Simulation summary

amorphous In-Ga-Zn oxide (In:Ga:Zn = 5:1:3), H atom (neighbours In at 1.83 Å (which has 4 O); nearest O at 2.63 and 2.74 Å) at an O vacancy with one H 2.5 Å away (charge -1; as H on metal; the missing O was bonded to 3 In and 1 Zn; the metals nearest to the vacant site are In at 1.6 Å, In at 1.8 Å, Zn at 2.7 Å, In at 2.7 Å and In at 3.3 Å)
functional: HSE06 on r²SCAN geometries
remark: such values missed their lab check, which had only other elements; a learned potential made the glass; metals trap two of the electrons, and in HSE06 such forms are almost never as stable as charge +1
nuclear quadrupole coupling constant C_Q of ²H: 0.041 MHz
quadrupole asymmetry parameter η: 0.20

amorphous In-Ga-Zn oxide (In:Ga:Zn = 4:1:1), H atom (neighbours Ga at 1.55 Å (which has 3 O); nearest O at 2.48 and 2.55 Å) at an O vacancy holding one H (charge -1; as H on metal; the missing O was bonded to 1 In and 2 Ga; nearest metals Ga at 1.6 Å, In at 1.7 Å, Ga at 2.1 Å, In at 3.5 Å and In at 3.6 Å)
functional: r2SCAN
remark: such values missed their lab check, which had only other elements; a learned potential made the glass; it may ionize in a larger cell; metals trap two of the electrons, and in HSE06 such forms are almost never as stable as charge +1
nuclear quadrupole coupling constant C_Q of ²H: 0.077 MHz
quadrupole asymmetry parameter η: 0.04